Calculated properties

m-hafnia, Ca-S pair (Ca_Hf–S_O), charge -1, spin 1/2, on the O site with 3 Hf at a mean 2.08 Å, about C1 symmetry, nucleus: Hf with 7 O at 2.05 to 2.25 Å and 1 S at 2.75 Å, 2.75 Å from the atom with the most spin by hybrid DFT (HSE06) (remark: this charge is never the stable one; the isotropic part lacks core polarization) -> ¹⁷⁷Hf principal hyperfine coupling constant (smallest in magnitude) -10.5 MHz, ¹⁷⁷Hf principal hyperfine coupling constant (middle by magnitude) -11.1 MHz, largest-magnitude principal value of the ¹⁷⁷Hf hyperfine tensor -11.7 MHz